Tl₂RuCl₂Br₄ (#12), (001) face, 11.7 Å thick layer by PBEsol => γ_surf 0.09 J/m2
Mn4ZnGaC2 (P-6m2) by r2SCAN (remark: doubtful) => heat of formation -0.17 eV/atom
lanthanum gold sulfide (LaAuS₂) (#12), Sr atom occupying a La lattice site (Sr(La)), 1/9 substitution by HSE06 (remark: doubtful: it includes the strain energy of another functional's geometry) => substitutional energy 2.80 eV
Cs₂SnCl₃Br (#107), (100) face, 8.2 Å thick layer by r2SCAN => computed direct band gap 2.401 eV
SrGa2S2Se2 (Cccm), neutral Ga vacancy, 42-atom cell by PBEsol => computed maximum bandgap in the neighbourhood of the Fermi energy 1.126 eV, computed occupied-unoccupied gap 0.000 eV
intermetallic Hf₅Mn₄Ga (#123) by r2SCAN => heat of formation -0.12 eV/atom
In7P4Sb3 (P1), neutral P vacancy (site 4 of 4), 28-atom cell, from the pure elements by HSE06 (remark: doubtful: it includes the strain energy of another functional's geometry) => formation enthalpy 2.69 eV
Ti₂IrRhNi₂Al₂ (#115), Hf atom occupying a Ti lattice site (Hf(Ti)), 1/8 substitution by BEEF-vdW => substitutional energy -0.01 eV
ordered Cs₀.₅Rb₀.₅BiH (#1) by MACE-MPA-0+D3(BJ) (machine-learned potential) (remark: doubtful) => cell volume per atom 31.9 Å3/atom
Ge5Si2C (Cm), neutral C vacancy, 32-atom cell by SOGGA11 => density of states within about 0.4 eV of the Fermi energy 0.177 states/eV per atom
MgCd3HgSeTe4 (P1) by PBEsol+D3 => heat of formation -0.38 eV/atom
intermetallic Fe₃Ni (#166) by r2SCAN => net magnetic moment μ 2.27 Bohr magnetons per atom
intermetallic Fe₂Co₃Ni₂, (100)-cut slab, ~8 Å thick, indexed on the ordered crystal's axes by HSEsol => computed energy gap 0.00 eV
Ir4Sb4Se3S (R3) by PET-OMAD-S (machine-learned potential) => IrSbSe–IrSbS mixing energy (P213 endmembers as reference) 7.466 meV per atom
hafnium nickel silicide (HfNi₂Si₂) (#139) by HISS => density of states within about 0.4 eV of the Fermi energy 0.331 states/eV per atom
intermetallic CaPdBi (#216) by HSE06 (remark: doubtful: it includes the strain energy of another functional's geometry) => heat of formation -0.83 eV/atom